When CaRuC (space group P4/nmm) (at 4.5 GPa) is calculated with r2SCAN meta-GGA, the lattice parameter a is 3.698 Å, the unit-cell edge length c is 7.722 Å, the calculated density is 4.816 g/cc, the average nearest-neighbor distance ⟨d_NN⟩ is 2.372 Å, the shortest Ca nearest-neighbour distance is 2.987 Å and the longest center-to-vertex distance in the Ca coordination polyhedron is 3.277 Å. When AgZnGaS3 (space group Cm) (-2% biaxial strain in the (001) plane) is calculated with HSE06 hybrid DFT, the lattice parameter a is 12.73 Å, the b lattice parameter is 3.745 Å, the unit-cell edge length c is 5.784 Å, the calculated density is 4.531 g/cc, the average nearest-neighbor distance ⟨d_NN⟩ is 2.311 Å and the shortest Zn nearest-neighbour distance is 2.296 Å. When Ge₅SSe₃Te (space group R3m) (at 8 GPa) is calculated with DFT (PBEsol), the lattice parameter a is 3.827 Å, the unit-cell edge length c is 46.64 Å, the calculated density is 6.398 g/cc, the average nearest-neighbor distance ⟨d_NN⟩ is 2.679 Å, the shortest S nearest-neighbour distance is 2.608 Å and the longest center-to-vertex distance in the S coordination polyhedron is 2.616 Å. We ran r2SCAN meta-GGA on TiCu₃Al₈ (space group C222) (at 6 GPa) and found that its lattice parameter a is 4.914 Å, its b lattice parameter is 8.767 Å, its unit-cell edge length c is 8.164 Å, its calculated density is 4.290 g/cc, its average nearest-neighbor distance ⟨d_NN⟩ is 2.504 Å and its shortest Ti nearest-neighbour distance is 2.457 Å.